We ran PET-OMat-S+D3(BJ) (machine-learned potential) on Ga4NAs2Sb in I-42m and found that its second-order elastic constant C44 is 61.14 GPa, its polycrystalline Poisson's ratio ν (Hill average) is 0.257, its isotropic aggregate V_P is 4.924 km/s, its polycrystalline transverse sound velocity is 2.815 km/s and its Debye temperature from elastic constants is 340.4 K.
When the (001) surface of Mg5Ga2 in C2/c (6.8 Å film) is calculated with DFT-LDA, the electronic DOS in a window of about ±0.2 eV centered on the Fermi energy is 0.363 states/eV per atom.